Computed values

compound & symmetry & system & functional & remark & ΔH$_f$ [eV atom⁻¹] & experiment \\
\hline
cubic BaF$_2$ & Fm$\bar{3}$m & initially fluorite-type & BLYP & - & -4.06 & formation enthalpy -1209 kJ/mol (298 K) \\
In2ZnGeN4 & Pm & - & LDA & doubtful: it includes the strain energy of another functional's geometry & -0.36 & - \\
tetragonal SrMg$_2$Y & P4/mmm & - & PBEsol & - & -0.06 & - \\
Hg3S2Te & P63mc & - & LDA & doubtful: it includes the strain energy of another functional's geometry & -0.19 & - \\
orthorhombic MgPtH$_4$ & Immm & - & HSE06 & doubtful: it includes the strain energy of another functional's geometry & -0.30 & - \\
Sc6Pd4AlIn & I4/mmm & - & r2SCAN+rVV10 & - & -0.79 & - \\
Y2Sc2AlN5 & R3m & - & PBEsol & - & -1.71 & - \\
rhombohedral IrO$_3$ & R$\bar{3}$c & - & vdW-DF & doubtful: it includes the strain energy of another functional's geometry & -0.78 & - \\
cubic MgTiIrZn & F$\bar{4}$3m & - & HSE06 & doubtful: it includes the strain energy of another functional's geometry & -0.50 & - \\
HfTiCN & Pmn21 & - & BEEF-vdW & - & -0.96 & - \\
PdAuAgCu & P4mm & - & r2SCAN & - & -0.10 & - \\
tetragonal Zr$_6$AgAuZn$_4$ & I4/mmm & - & PBEsol & - & -0.29 & - \\
monoclinic Na$_2$YAsO$_4$ & P2/m & - & WC & - & -2.18 & - \\
tetragonal TaTiW$_3$ & I4mm & - & r2SCAN+rVV10 & - & -0.03 & - \\
monoclinic Nb$_2$CP$_2$ & C2/m & - & vdW-DF-cx & - & -0.61 & - \\
tetragonal RhNiP & P4/nmm & - & PET-OMat-S (machine-learned potential) & - & -0.66 & - \\
rhombohedral ordered Zr$_{0.25}$Ti$_{0.75}$S$_2$ & R$\bar{3}$m & - & LDA & - & -1.49 & - \\
orthorhombic YAgSSe & Cmm2 & - & MACE-MPA-0 (machine-learned potential) & - & -1.29 & - \\
Hf4AlC2As & P-6m2 & - & HSE06 & doubtful: it includes the strain energy of another functional's geometry & -0.93 & - \\
tetragonal Au$_2$AgSn & P4/mmm & - & RPA@r2SCAN & - & -0.04 & - \\
InAl2N3 & Cmc21 & - & LDA & - & -1.19 & - \\
hexagonal ScIn$_2$ & P6/mmm & - & rSCAN & doubtful: it includes the strain energy of another functional's geometry & -0.40 & - \\
monoclinic SnMoTe$_4$ & Cm & - & HSE06 & doubtful: it includes the strain energy of another functional's geometry & -0.03 & - \\
MgSc2O4 & Fd-3m & - & PBEsol & - & -3.35 & - \\
orthorhombic Co$_3$Al$_2$Ge$_2$ & Immm & - & HSE06 & - & -0.17 & - \\
tetragonal SbAsO$_4$ & I4$_1$/a & - & SCAN+rVV10 & - & -1.36 & - \\
Ag2SnSSe2 & Cmc21 & - & PET-MAD-S 1.6 (machine-learned potential) & - & -0.29 & - \\
trigonal RbNaTeBr$_6$ & P312 & - & HSE06 & doubtful: it includes the strain energy of another functional's geometry & -1.07 & - \\
orthorhombic Na$_2$ZnCl$_4$ & Cmmm & - & BEEF-vdW & - & -1.64 & - \\
tetragonal ordered Cs$_{0.5}$Rb$_{0.5}$In$_{0.5}$Ga$_{0.5}$O$_2$ & I$\bar{4}$ & - & MACE-MPA-0 (machine-learned potential) & - & -1.76 & - \\
orthorhombic Mo$_2$N & Pnnm & - & r2SCAN & - & -0.31 & Mo2N (phase not stated): formation enthalpy -19.5 kcal/mol, or -0.282 eV/atom (298.15 K, combustion calorimetry) \\
orthorhombic Nb$_5$Al & Cmmm & - & PET-OMat-S (machine-learned potential) & - & -0.11 & - \\